First-principles data

* Mg2IrH5 (I4mm): r²SCAN Ir 5d orbital occupancy per atom 8.3, barycentre of the filled part of the Ir 5d band referenced to the valence band edge Ev -4.46 eV, H 1s orbital occupancy per atom 1.3, barycentre of the filled part of the H 1s band referenced to the valence band edge Ev -6.28 eV
* CaMn2Cm2Ti2O12 (P1): r2SCAN+U hull distance 60 meV per atom, density ρ 7.14 g/cm^3, M_tot 0.00 μB per formula unit, formation energy E_f calculated with spin–orbit coupling (SOC) -2.956 eV per atom